Computed values

We ran LDA on r2SCAN+rVV10 geometries on a t-Hf0.5Zr0.5O2 (110) slab in vacuum (P42/nmc, 6 cation layers) (indices in the a, b, c = 3.6, 3.6, 5.2 Å setting, Hf/Zr alternating plane by plane, after adsorption of 2 H2O per side per 26 Å² cell) (remark: the same calculation in r2SCAN+rVV10 missed its lab check; the bare film is only metastable; it may have no barrier to the lower form; only metastable) and found that its reaction energy per H2O taken up by the bare film (negative if exothermic) is -2.327 eV. When an unsupported 6-cation-layer HfO2 (010) slab cleaved from the antipolar Pbca phase (2 O replaced with 2 NH per face per 50 Å² surface unit cell, indices based on a 10.0 × 5.2 × 5.0 Å unit cell) is calculated with LDA on r2SCAN+rVV10 geometries (remark: not checked against measurements; the bare film is only metastable), the substitution energy relative to the clean slab, per O replaced by NH, with NH3 as reactant and H2O as by-product (negative if exothermic) is 0.727 eV. When a c-ZrO2 (111) slab in vacuum (Fm-3m, 5 cation layers) (double-sided H2O adsorption, 2 per side per 45 Å² cell) is calculated with r2SCAN+rVV10 (remark: this method missed its lab check; the film left that phase as it relaxed, and what it became depends on the search; the bare film was held to its symmetry), the reaction energy per H2O taken up by the bare film (negative if exothermic) is -1.620 eV.